First-principles data

monoclinic Mo₄S₄SeTe₃ (Cm), vanadium atom occupying a molybdenum lattice site (next to 4 S and 2 Se), 1 of 8 replaced; optB88-vdW (remark: doubtful); theoretical largest eigenvalue gap in the neighborhood of the Fermi level 0.370 eV
wurtzite aluminum nitride (P6₃mc), carbon atom occupying a nitrogen lattice site, with 4.17% carbon; r²SCAN; theoretical largest eigenvalue gap in the neighborhood of the Fermi level 3.552 eV; theoretical E_LUMO − E_HOMO 0.903 eV [experimental value: undoped AlN (wurtzite, P63mc): band gap 5.9 eV (300 K)]